{"compound": "PdSr2Ba", "space_group": "Cmcm", "method": "MACE-MPA-0 (machine-learned potential)", "min. optical phonon freq. at Γ (imag. as negative) [cm-1]": 31.62}
{"compound": "Sc3CoGa3Sn2", "space_group": "P-62m", "method": "MACE-MPA-0 (machine-learned potential)", "min. optical phonon freq. at Γ (imag. as negative) [cm-1]": 87.19}
{"compound": "ZnCu2Mg4", "space_group": "R-3m", "method": "DFT-PBEsol", "min. optical phonon freq. at Γ (imag. as negative) [cm-1]": 84.20}
{"compound": "Ga3Pd2Mg2", "space_group": "C2/m", "method": "DFT-PBEsol", "min. optical phonon freq. at Γ (imag. as negative) [cm-1]": 80.69}
{"compound": "Pd12Mo", "space_group": "Im-3", "method": "DFT-PBEsol", "min. optical phonon freq. at Γ (imag. as negative) [cm-1]": 78.74}
{"compound": "SnTiZr", "space_group": "P-62m", "method": "DFT-PBEsol", "min. optical phonon freq. at Γ (imag. as negative) [cm-1]": 104.2}
{"compound": "Au3GeSb", "space_group": "P-1", "method": "DFT-r2SCAN", "remark": "doubtful", "min. optical phonon freq. at Γ (imag. as negative) [cm-1]": 24.22}
{"compound": "Cr4ZnC2P", "space_group": "P-6m2", "method": "DFT-PBEsol", "min. optical phonon freq. at Γ (imag. as negative) [cm-1]": 96.99}